{"compound": "bare m-HfO2(001) surface", "system": "ordered monolayer of the carboxylic acid C7H6O2 (R-COOH → RCOO* + H*, R = phenyl, H* on a surface anion), areal density 2.53 nm⁻², 2-molecule supercell", "method": "rev-vdW-DF2", "remark": "includes a rearrangement of the surface", "average number of bonds between adsorbate and surface, Nb [per molecule]": 2, "bond length ⟨r(O_mol–Hf_surf)⟩ [Å]": 2.17}
{"compound": "bare (100) surface of TiN", "system": "ordered monolayer of the carboxylic acid C13H10O2 (R-COOH → RCOO* + ½ H2, R = biphenyl-4-yl), areal density 3.2 nm⁻², 2-molecule supercell", "method": "rev-vdW-DF2", "average number of bonds between adsorbate and surface, Nb [per molecule]": 2, "bond length ⟨r(O_mol–Ti_surf)⟩ [Å]": 2.08}
{"compound": "bare Ru(0001) surface", "system": "ordered monolayer of the thiol C7H8S (R-SH → RS* + ½ H2, R = benzyl), areal density 3.97 nm⁻², 2-molecule supercell", "method": "rev-vdW-DF2", "average number of bonds between adsorbate and surface, Nb [per molecule]": 3, "bond length ⟨r(S_mol–Ru_surf)⟩ [Å]": 2.33}
{"compound": "bare Cu(111) surface", "system": "ordered monolayer of the phosphonic acid C6H7O3P (R-PO(OH)2 → RPO3H* + ½ H2, R = phenyl), areal density 4.55 nm⁻², 2-molecule supercell", "method": "rev-vdW-DF2", "average number of bonds between adsorbate and surface, Nb [per molecule]": 2, "bond length ⟨r(O_mol–Cu_surf)⟩ [Å]": 2.02}
{"compound": "bare (101) surface of anatase TiO2", "system": "ordered monolayer of the carboxylic acid C3H6O2 (R-COOH → RCOO* + H*, R = ethyl, H* on a surface anion), areal density 3.45 nm⁻², 2-molecule supercell", "method": "rev-vdW-DF2", "average number of bonds between adsorbate and surface, Nb [per molecule]": 1.5, "bond length ⟨r(O_mol–Ti_surf)⟩ [Å]": 2.03}